DFT results

## NiAgCuAl in F-43m
DFT-PBE results
enthalpy of formation: -0.07 eV per atom

## NbVCN in R3m
DFT-PBEsol results
enthalpy of formation: -0.89 eV per atom

## FeLaGe in P-62m
DFT-PBEsol results
enthalpy of formation: -0.33 eV per atom

## Ga2InAs3 in R3
DFT-PBEsol results
enthalpy of formation: -0.25 eV per atom

## Co4Ni4CN in P4/mmm
DFT-r2SCAN results
remark: doubtful: it includes the strain energy of another functional's geometry
enthalpy of formation: 0.16 eV per atom

## MgMnBi in F-43m
PET-OMat-S (machine-learned potential) results
enthalpy of formation: 0.16 eV per atom

## SiGe11 in P3m1
PET-OMAD-S (machine-learned potential) results
enthalpy of formation: 0.01 eV per atom

## Al2Ga2SiO8 in C2/m
r2SCAN+D3(BJ) results
enthalpy of formation: -2.73 eV per atom

## NiPt5GeSi5 in Pm
DFT-PBE results
enthalpy of formation: -0.52 eV per atom

## RuSnPb2O6 in P4/mmm
DFT (LDA) results
enthalpy of formation: -1.44 eV per atom

## MnCoNi in P3m1
DFT-PBE results
enthalpy of formation: 0.12 eV per atom

## Zr2Hf3N5 in I4/mmm
DFT (LDA) results
enthalpy of formation: -2.41 eV per atom

## TiBa2SbS6 in P-3m1
PET-OMAD-S (machine-learned potential) results
enthalpy of formation: -1.30 eV per atom

## TiCa2GeO6 in P4/mmm
DFT-PBEsol results
enthalpy of formation: -2.78 eV per atom

## MgHgSeTe in R3m
SevenNet-l3i5+D3(BJ) (machine-learned potential) results
enthalpy of formation: -0.52 eV per atom

## defect pyrochlore W2CsO6
DFT-PBE results
enthalpy of formation: -2.16 eV per atom

## PZT 50/50 (Pb2ZrTiO6) in Fm-3m
DFT-r2SCAN results
remark: doubtful: it includes the strain energy of another functional's geometry
enthalpy of formation: -2.66 eV per atom

## TiSnS4 in P2/m
DFT-PBE results
remark: doubtful: it includes the strain energy of another functional's geometry
enthalpy of formation: -0.76 eV per atom

## Al4Ga4NP7 in Cm
PBE+D3(BJ) results
enthalpy of formation: -0.48 eV per atom

## ZnCdPt2 in P4/mmm
DFT (LDA) results
remark: doubtful: it includes the strain energy of another functional's geometry
enthalpy of formation: -0.46 eV per atom

## Co2MoVP4 in P-6m2
PET-OMat-S (machine-learned potential) results
enthalpy of formation: -0.64 eV per atom

## Sn2CaSrO6 in Pmma, Pmma ordering, 33% unlike pairs
r2SCAN+D3(BJ) results
remark: doubtful: it includes the strain energy of another functional's geometry
enthalpy of formation: -2.59 eV per atom

## Al10WNb in P312
revTPSS results
remark: doubtful: it includes the strain energy of another functional's geometry
enthalpy of formation: -0.19 eV per atom

## InAl2N3 in P-3m1
PET-OMat-S+D3(BJ) (machine-learned potential) results
enthalpy of formation: -0.78 eV per atom